Crystal & Symmetry & Case & Method & Remark & Result \\
\hline
SrNbVO6 & P3 & (11-20) surface, ending in O over O and O, from the bulk band edges & DFT-HSE06 & - & electron affinity 4.4 eV \\
stephanite (Ag5SbS4) & - & sulfur vacancy & DFT-HSE06 & further charges may be stable; From another starting structure this defect rearranged the whole cell, so a lower form exists, its energies are upper limits, and its levels may be wrong & transition level above valence band (+2/0) 0.43 eV; transition level below conduction band (+2/0) 1.13 eV \\
samarium(III) hydride (SmH3) & P-3c1 & (10-11) surface plane, terminated by 2 H over H and Sm, from the bulk band edges & DFT-HSE06 & 4f levels left out & ionization potential 4.3 eV \\
Rb2Co3S4 & Ibam & (110) surface, ending in half a plane of Co over 2 S and Rb, from the bulk band edges & DFT-HSE06 & - & ionization potential 5.9 eV \\
Mo3Co2N & P4132 & dilute Cu solute & DFT-r2SCAN & it replaces Co; with a chemical potential of 0.0 eV for the replaced atom & heat of solution from its element -0.03 eV \\
Sc2Ge0.2Si1.8O7 & C2/m & disordered solid solution & DFT-r2SCAN & - & formation energy -3.4 eV/atom \\
LiH2PO3 & Pna21 & (010) surface, ending in H over H (out of Li2H2), PO, O, O, H, Li2H (out of Li2H2) and O, from the bulk band edges & DFT-r2SCAN & - & electron affinity -0.9 eV \\
silver cobalt fluoride (AgCoF3) & R-3c & (01-12) surface plane, terminated by AgF over F, from the bulk band edges & DFT-HSE06 & - & electron affinity 3.6 eV \\